DFT results

Calculations on Cd₂SeS (space group P4/mmm) with WC (remark: doubtful) yield a density of states within about 0.4 eV of the Fermi level of 0.135 states/eV per atom.

Calculations on the In₃PAsSb (100) surface (space group Imm2) (8.6 Å film) with DFT-HSE06 yield a calculated smallest direct gap of 1.403 eV.

As measured, CuInS2 (chalcopyrite, I-42d) has an electron affinity of 4.04 eV. Calculations on the chalcopyrite CuInS₂ (110) surface (7.9 Å film) with DFT-HSE06 yield an electron affinity of 4.16 eV.

With DFT (LDA), we obtain for the BaCu₂As₂ (100) surface (space group I4/mmm) (10.5 Å film) (remark: doubtful: it includes the strain energy of another functional's geometry) a surface energy of 0.98 J/m2.

Calculations on CoMg₂Zn₂O₅ (space group Imm2) with DFT (LDA) (remark: doubtful: it includes the strain energy of another functional's geometry) yield a formation energy of -1.96 eV/atom.

With PBE+D3(BJ), we obtain for an Au_Mg center in MgLu₂S₄ (space group I4₁/amd) (1 in 4) (remark: doubtful) a net spin moment of the cell of 0.254 μB and a largest spin moment on one atom of 0.061 μB.

With DFT-PBE, we obtain for the B1 HfC (001) surface (20.9 Å film) a density of states within about 0.2 eV of the Fermi level of 0.114 states/eV per atom.

Calculations on CaIn₂Si₂ (space group P4mm) with MACE-MPA-0 (machine-learned potential) yield an elastic constant C11 of 43.42 GPa, an elastic constant C12 of 19.22 GPa, an elastic constant C13 of 22.10 GPa, an elastic constant C33 of 36.71 GPa and an elastic constant C44 of -4.55 GPa.